Calculated properties

## Ga5AlAs6 (space group C222, no. 21)
HSE06 results
formation energy: -0.49 eV/atom

## hafnium lead carbide MAX phase
PBEsol results
volume: 17.6 Å³/atom

## Ag4SrP2 (space group R-3m, no. 166)
HISS results
volume: 19.9 Å³/atom

## ferroelectric orthorhombic zirconium(IV) oxide
r2SCAN results
lowest optical phonon at the zone centre (negative if imaginary): 121.3 cm⁻¹
mean lattice thermal conductivity at 300 K: 8.852 W/(m K)
mean lattice thermal conductivity at 300 K with a single isotope of each element: 8.928 W/(m K)
lab value: ZrO2 (phase not stated): thermal conductivity = 0.0195 W/(cm K) (ceramic, 298 K)

## Na2LaScSeS3 (space group Pm), on the lattice of Na2YScSeS3
r2SCAN results
calculated band gap: 2.02 eV

## nickel(IV) oxide (space group P63mc, no. 186), under biaxial strain of +1.5% in the (0001) plane
HSE06+D3 results
remark: without LO-TO splitting
highest zone-center phonon frequency: 700 cm-1

## Co2AlSi (space group Fm-3m, no. 225), under biaxial strain of +1.6% in the (110) plane, other dimensions fixed
PBEsol results
lowest optical phonon at the zone centre (negative if imaginary): 215.0 cm⁻¹

## NiWF6 (space group R-3, no. 148)
r2SCAN+rVV10 results
formation energy: -2.49 eV/atom

## HfTi3C4 (space group Cmmm), on the lattice of NbTi3C4
r2SCAN results
phonon-limited resistivity at 300 K: 12.1 μΩ cm

## Ti2SiAsTe2 (space group P-4m2)
r2SCAN+D3(BJ) results
density of states within about 0.2 eV of the Fermi level: 0.326 states/eV per atom

## MgTeO4 (space group I-4, no. 82), same cell size and shape as MgSeO4
revTPSS results
calculated band gap: 3.20 eV

## Co2Ge (space group Fm-3m)
PBEsol results
remark: doubtful
net magnetic moment: 0.16 μB/atom

## RbCO3 (space group R-3c, no. 167), under biaxial strain of -2.4% in the (11-20) plane
HSE06 results
calculated band gap: 0.00 eV

## RbLi2As (space group R-3m, no. 166)
PBEsol results
formation energy: -0.57 eV/atom

## K2Li2TiSe4 (space group C222, no. 21), +0.75% shear, axes [100] and [001]
vdW-DF results
calculated band gap: 1.72 eV

## ScCu4ZnAl2 (space group P4/mmm, no. 123)
r2SCAN results
formation energy: -0.25 eV/atom

## In4Sb3Se (space group I-42m)
GAM results
formation energy: -0.09 eV/atom

## Sn4SSeTe2 (space group R-3m), at 1.5 GPa
r2SCAN results
remark: without LO-TO splitting
highest zone-center phonon frequency: 193 cm-1

## TiSiC2 (space group P3m1, no. 156), under 9 GPa pressure
PET-OMAD-S (machine-learned potential) results
mean lattice thermal conductivity at 300 K: 56.26 W/(m K)
lattice thermal conductivity across the c axis at 300 K: 68.87 W/(m K)
lattice thermal conductivity along the c axis at 300 K: 31.05 W/(m K)
mean lattice thermal conductivity at 300 K with a single isotope of each element: 58.89 W/(m K)

## stannite-type copper zinc tin selenide
HSE06 results
calculated smallest direct gap: 0.631 eV
lab value: Cu2ZnSnSe4 (tetragonal, I-4): band gap = 1.0 eV

## ordered Rb0.5K0.5Ba0.5Sr0.5Cl3 (space group R3, no. 146)
PBEsol results
remark: doubtful
hole mass (harmonic mean over directions): 5.808 m_e

## ordered KNa0.5Li0.5Te (space group P-4m2, no. 115)
PBEsol results
formation energy: -1.00 eV/atom

## EuGe2-type calcium disilicide (space group P-3m1, no. 164)
LDA results
density of states within about 0.4 eV of the Fermi level: 0.218 states/eV per atom

## SrPbSn2O6 (space group R3, no. 146), -1.6% [0001] uniaxial strain
r2SCAN results
energy relative to the unstrained cell: 0.826 meV/atom
uniaxial stress, positive in tension: -1.111 GPa